Simulation summary

compound; space group; functional; result; lab value
Rb2CuP; Cmcm; r2SCAN; "ρ 3.77 g cm⁻³; formation energy with respect to competing phases -31 meV atom⁻¹; cohesive energy per atom 2.59 eV atom⁻¹"; -
SnHfRh2; Fm-3m, no. 225; PBE; "ρ 12.14 g cm⁻³; formation energy with respect to competing phases -34 meV atom⁻¹; cohesive energy per atom 6.00 eV atom⁻¹; electronic density of states at the Fermi level N(EF) 0.81 per eV per atom"; -
Na2Y2CdTe5; P3m1; r2SCAN+rVV10; "ρ 5.07 g cm⁻³; formation energy with respect to competing phases 18 meV atom⁻¹; cohesive energy per atom 3.83 eV atom⁻¹"; -
Ca5Sb3; I4/mcm, no. 140; PBE; "ρ 3.73 g cm⁻³; formation energy with respect to competing phases 51 meV atom⁻¹; cohesive energy per atom 3.15 eV atom⁻¹; electronic density of states at the Fermi level N(EF) 0.07 per eV per atom"; -
Mg3LuTlS5; R3m, no. 160; r2SCAN+rVV10; "ρ 4.34 g cm⁻³; formation energy with respect to competing phases 46 meV atom⁻¹; cohesive energy per atom 4.43 eV atom⁻¹"; -
HgPtCs2; Fm-3m, no. 225; PBE; "ρ 6.98 g cm⁻³; formation energy with respect to competing phases 132 meV atom⁻¹; cohesive energy per atom 1.79 eV atom⁻¹"; -
Bi3Rh; Pnma, no. 62; r2SCAN; "ρ 11.77 g cm⁻³; formation energy with respect to competing phases 153 meV atom⁻¹; cohesive energy per atom 3.09 eV atom⁻¹; electronic density of states at the Fermi level N(EF) 0.41 per eV per atom"; density = 11.34 g/cm³ (powder, 293 K, annealed at 250 C, immersion in CCl4)
NiCuBr4; Pc, no. 7; r2SCAN+U+rVV10; ρ 5.12 g cm⁻³; -